Simulation summary

Formula; Symmetry; Case; Functional; Remark; Magnetization M [μB per atom]
CrWMn2Rh12; I4/mmm; -; DFT (r2SCAN); -; 0.5
Ag2MnSiS4; I-42m; FM configuration; DFT (LDA); -; 0.6
Cs2MnCl5Br; I4mm; FM configuration; BLYP; -; 0.3
Y2Co4Si3P; P4mm; -; mBEEF; -; 0.1
BaSrCaFeO6; P42/mmc; -; DFT (r2SCAN); -; 0.4
RbCoO6Cl; P312; -; DFT (r2SCAN); -; 0.1
Ti5Co3; P4/mmm; 9 GPa; DFT (r2SCAN); -; 0.2
BaReF6; R-3m; -; DD-RSH-CAM; -; 0.4
TiCo5; F-43m; -; DFT (LDA); -; 1.0
NpAsTe; P4/nmm; -; PBEsol+SOC; -; 1.1
MnPt3Ni4; P4/mmm; +0.5% biaxial strain in the (001) plane; hybrid DFT (HSE06); not the ground state; 1.1
Ag2CoSnS4; I-4; -; DFT (r2SCAN); -; 0.0
MnPt2Al; Cmmm; +3% (010) biaxial strain, out-of-plane dimension fixed; hybrid DFT (HSE06); not the ground state; 1.2
Zr2CoNiPb2; P-4m2; -; r2SCAN+rVV10; -; 0.2
PuCd3; Pm-3m; -; TM; not the ground state; 0.0
Hf2MoCo6Al3; P4/mmm; +3.6% (001) biaxial strain, out-of-plane dimension fixed; DFT-PBEsol; -; 0.4
namansilite (NaMnSi2O6); -; antiferromagnetic order between adjacent (001) planes; LAK; -; 0.0
UIn3; Pm-3m; -; DFT (r2SCAN); not the ground state; 0.7
Zn7CuO8; P4/mmm; +2% biaxial strain in the (110) plane; r2SCAN+rVV10; -; 0.1
Cr3Co; Pm-3n; uniaxial strain ε = -0.8% along [001]; DFT-PBEsol; -; 0.3
Rb2NiF5; P4/mmm; antiferromagnetic order between adjacent (110) planes; DFT-PBEsol; -; 0.0
CeFe3B2; P6/mmm; -; SOGGA; -; 0.1
CoB2O4; C2/c; ↑↓↑↓ spin order; PBEsol+U; -; 0.0
Fe2Co3Cu3; P-4m2; -2% uniaxial strain along [110]; DFT-PBEsol; -; 1.3